DFT results

formula  system  method  remark  result
reaction TiCl4* → TiCl3* + Cl* on Si-terminated C54-TiSi2(111) precovered with 5.9 Cl per nm²  A = 1.36 nm²  harmonic transition-state theory on optB88-vdW//rev-vdW-DF2  the same calculation in rev-vdW-DF2 missed its lab check on clean surfaces' barriers; the surface itself rearranges; may be too fast, as any rise to the separated fragments isn't counted  log10 of the reaction probability per collision from the gas (300 °C, if the layer doesn't block it) -3.6
AlH(CH₃)Cl* → AlH(CH₃)* + Cl* on Al/Ir-terminated IrAl(110)  -  harmonic transition-state theory on r²SCAN+rVV10//rev-vdW-DF2  the same calculation in rev-vdW-DF2 missed its lab check on barriers  log10 of the reaction probability per collision from the gas (300 °C) 0.0
*CO₂ → *CO + *O on Mo(110) predosed with carbon to 5.3 atoms nm⁻²  A = 1.12 nm²  harmonic transition-state theory on rev-vdW-DF2  this method missed its lab check on clean surfaces' barriers; the layer has a lower arrangement that the search missed; the surface itself rearranges; any barrier to entering the layer is left out  log10 of the reaction probability per collision from the gas (300 °C, if the layer doesn't block it) 0.0
the reaction Ru(cymene)(chd)* → Ru(cyclo[C(C(CH3)2)CHCHC(CH3)CHCH])(chd)* + H* on Ru(0001) precovered with 0.6 cymene per nm²  1.59 nm² cell, chd: 1,3-cyclohexadiene, cymene: p-cymene  harmonic transition-state theory on RPBE//rev-vdW-DF2  any barrier to entering the layer is left out; may be too fast, as any rise to the separated fragments isn't counted  log10 of the reaction probability per collision from the gas (300 °C, if the layer doesn't block it) -22.0
reaction Si3H8* → SiH3SiH2* + SiH3* on Mo/Si-terminated tetragonal MoSi2(110)  -  harmonic transition-state theory on rev-vdW-DF2  this method missed its lab check on barriers; it probably has a faster way to split  log10 of the reaction probability per collision from the gas (300 °C) 0.0
scission of surface-bound RhCl(CO)2 into surface-bound RhCl(CO) and CO on Rh(111) predosed with B to 23.8 atoms/nm²  simulation cell of 1.01 nm² in the surface plane  harmonic transition-state theory on rev-vdW-DF2  this method missed its lab check on clean surfaces' barriers; the layer has a lower arrangement that the search missed; the barrier may be too high, as the path starts above the reactants' lowest state; the surface itself rearranges; the layer rearranges into a lower form than its reference; may be too fast, as any rise to the separated fragments isn't counted  log10 of the reaction probability per collision from the gas (300 °C) 0.0
the reaction Ir(MeCp)(cod)* → Ir(cyclo[C(CH2)CHCHCHCH])(cod)* + H* on Ir(111) precovered with 0.6 (MeCp) per nm²  1.61 nm² cell, cod: 1,5-cyclooctadiene  harmonic transition-state theory on optB88-vdW//rev-vdW-DF2  the same calculation in rev-vdW-DF2 missed its lab check on clean surfaces' barriers; any barrier to entering the layer is left out; may be too fast, as any rise to the separated fragments isn't counted  log10 of the reaction probability per collision from the gas (300 °C, if the layer doesn't block it) -0.8
elementary step H₂O* → OH* + H* on the Al termination of RuAl(100) at 20.5 nm⁻² O precoverage  A = 1.07 nm²  harmonic transition-state theory on RPBE//rev-vdW-DF2  the layer has a lower arrangement that the search missed; the barrier may be too high, as the path starts above the reactants' lowest state; the surface itself rearranges; the layer rearranges into a higher form than its reference, and a lower one may exist; may include a further rebuilding of the surface  log10 of the reaction probability per collision from the gas (300 °C, if the layer doesn't block it) -16.0
reaction SiH3OCH(CH2N(CH3)2)(CH3)* → dmap* + SiH3* on Ni/Si-terminated NiSi(010) (axes b < a < c)  dmap: 1-dimethylamino-2-propoxide  harmonic transition-state theory on RPBE//rev-vdW-DF2  the saddle has no imaginary mode on a rigid slab; the barrier may be too low, as DFT didn't follow the whole path; it probably has a faster way to split  log10 of the reaction probability per collision from the gas (300 °C) -10.1
the reaction AlCl3* → AlCl2* + Cl* on Al-terminated θ-CuAl2(001) precovered with 21.9 Cu per nm²  1.46 nm² cell  harmonic transition-state theory on RPBE//rev-vdW-DF2  the layer has a lower arrangement that the search missed; the barrier may be too high, as the path starts above the reactants' lowest state; the saddle has no imaginary mode on a rigid slab; the surface itself rearranges; counts from the reactant's rearranged layer; the top may be too high, as its layer is in a higher form than the reactant's; the layer is metastable; the saddle is mainly another motion than the bond's breaking; may be too fast, as any rise to the separated fragments isn't counted  log10 of the reaction probability per collision from the gas (300 °C) -4.3
reaction NbH3Cp2* → NbH2Cp2* + H* on Si-terminated NbSi2(10-12) precovered with 4.9 I per nm²  A = 2.05 nm²  harmonic transition-state theory on r²SCAN+rVV10//rev-vdW-DF2  the same calculation in rev-vdW-DF2 missed its lab check on clean surfaces' barriers; the barrier may be far too high, as the path may not begin at the reactant's lowest pose; the layer rearranges into a higher form than its reference, and a lower one may exist; may be too fast, as any rise to the separated fragments isn't counted  log10 of the reaction probability per collision from the gas (300 °C, if the layer doesn't block it) -14.4